DFT results

Within mBEEF, the neutral Ni vacancy in Y₂IrNi (space group Fm3̄m, cubic) (32-atom supercell) is found to have a DOS within ~0.4 eV of E_F of 0.529 states/eV per atom. Within LDA, WMoGeSi₃ (space group P4mm, tetragonal) is found to have a DOS within ~0.4 eV of E_F of 0.161 states/eV per atom. Within GAM, the (001) facet of IrCo₂ (space group C2/m, monoclinic) (film 17.5 angstroms in thickness) (remark: doubtful) is found to have a surface energy γ of 2.36 J/m^2. Within HSE06+D3(BJ), ScAsS₃ (space group P2₁/m, monoclinic) is found to have a ΔH_f of -1.26 eV atom⁻¹. Within HSE03, the (112̄0) facet of RbLi₂AcBi₂ (space group P3̄m1, trigonal) (film 9.8 angstroms in thickness) is found to have a conduction band minimum below the vacuum level of 2.58 eV. A neutral Sc vacancy in Sc6IrO12 (space group R-3) (38-atom cell) was studied in r2SCAN, where its total spin moment m_s of the cell equals 3 μB and its largest atomic spin magnetic moment equals 0.821 μB. Within r²SCAN+rVV10, Zr₃Ni₂Si₄ (space group C2/m, monoclinic) is found to have a DOS within ~0.4 eV of E_F of 0.379 states/eV per atom. Within r2SCAN, a neutral Hg antisite on the Cu site in CuHgF₅ (space group P1̄, triclinic) (28-atom supercell, elemental reference states) (remark: doubtful: it includes the strain energy of another functional's geometry) is found to have a formation energy of 2.22 eV.